Computed values

crystal; symmetry; system; functional; result
Cs2PbCl2Br2 (100) surface; I4/mmm, No. 139; 11.2 Å thick layer; HSE06; calculated energy band gap 3.95 eV
KHS; Cmcm; Sb substituting for S, 1 in 8; PBEsol; energy of substitution 3.13 eV